DFT results

With LDA (VWN), we obtain for BaPdNiAl (space group R3m, No. 160) an average DOS within approximately ±0.2 eV of the Fermi level of 0.540 states/eV per atom and an avg. Fermi velocity v_F of 4.359 10⁵ m/s.
With DD-PBE0, we obtain for YScIn2N4 (space group C2/m) (+1.2% biaxial strain in the (001) plane) a theoretical electronic band gap of 2.5 eV.
Calculations on ordered Ga0.2Al0.8As0.2Sb0.8 (space group R3m, No. 160) (biaxial ε_∥ = +1.5%, (0001) plane) with r2SCAN yield an E(ε) − E(0) of 4.747 meV per atom and an average in-plane stress (σ_xx + σ_yy)/2 (tensile > 0) of 1.760 GPa.
With rVV10+U, we obtain for CoNbO3 (space group R-3, No. 148) a largest atomic spin magnetic moment of 2.218 μ_B.
Calculations on magnesium germanium phosphide (space group I-42d, No. 122) with PBEsol yield an elastic modulus C44 of 44.56 GPa, a ν (Hill average) of 0.308, a polycrystalline longitudinal sound velocity of 6.021 km s⁻¹, a polycrystalline transverse sound velocity of 3.172 km s⁻¹ and a Debye temperature from elastic constants of 377.4 K.
With r2SCAN, we obtain for Zn2PbSiSbP3 (space group P1, No. 1) a theoretical electronic band gap of 0.2 eV.
Calculations on ordered Sn0.5Ge0.5P (space group I-42d, No. 122) with PBEsol yield an average DOS within approximately ±0.2 eV of the Fermi level of 0.288 states/eV per atom.
With EAM (force field), we obtain for A15 Ta3Au (biaxial ε_∥ = -1%, (001) plane) a wavenumber of the lowest-lying optical phonon at the Brillouin zone centre (negative if imaginary) of 63.21 cm^-1.
Calculations on YHOSe (space group P21/m) (-4.5% biaxial strain in the (001) plane) with r2SCAN (remark: without LO-TO splitting) yield a maximum zone-center phonon frequency (no LO-TO splitting) of 3656 cm^-1.
With r2SCAN, we obtain for vanadium diboride (space group R-3m, No. 166) (uniaxially strained by -0.8% along [0001]) (remark: without LO-TO splitting) a maximum zone-center phonon frequency (no LO-TO splitting) of 986 cm^-1.
With PET-OMAD-S+D3(BJ) (machine-learned potential), we obtain for TlPS2Se2 (space group C2) a formation energy per atom of -0.2 eV atom⁻¹.
With HSE06, we obtain for PbHg2ZnSe4 (space group Pm, No. 6) a volume of 29 Å3/atom.